With DFT-PBEsol, we obtain for a sheet of SnPtTe4 a vacuum work function of 4.72 eV.
With DFT-PBEsol, we obtain for a 2D sheet of NbSeS (remark: doubtful) a vacuum work function of 5.68 eV.
Calculations on a 2D sheet of WHfSe<sub>4</sub> with DFT-PBEsol yield a vacuum work function of 4.85 eV.
Calculations on a 2D sheet of ReTiS<sub>4</sub> with DFT-PBE yield a vacuum work function of 5.82 eV.
With rSCAN, we obtain for a 2D sheet of Ga<sub>2</sub>Se<sub>2</sub>Te a vacuum work function of 5.43 eV.
Calculations on a 2D sheet of Ta<sub>2</sub>GeO<sub>2</sub> with DFT-PBE yield a vacuum work function of 4.94 eV.
With DFT (LDA), we obtain for a sheet of GeBiSbS4 (+1.6% biaxial strain in its plane) (remark: doubtful) a vacuum work function of 6.22 eV.
With DFT (LDA), we obtain for a sheet of HfSeTe a vacuum work function of 5.12 eV.
Calculations on a nanosheet of ReSn2Ti2Se10 with DFT-PBE yield a vacuum work function of 5.52 eV.
With rev-vdW-DF2, we obtain for a 2D sheet of ordered CdS<sub>0.25</sub>Se<sub>0.25</sub>Te<sub>0.5</sub> (remark: doubtful) a vacuum work function of 5.20 eV.
Calculations on a 2D sheet of Fe<sub>2</sub>SbPSe<sub>6</sub> (fixed Mn<sub>2</sub>SbPSe<sub>6</sub> cell) with DFT-PBE (remark: doubtful) yield a vacuum work function of 4.52 eV.
Calculations on a 2D sheet of SnHfSe<sub>2</sub>S<sub>2</sub> (+1.6% in-plane uniaxial strain perpendicular to the shortest lattice vector, other dimensions fixed) with TPSS (remark: doubtful) yield a vacuum work function of 6.10 eV.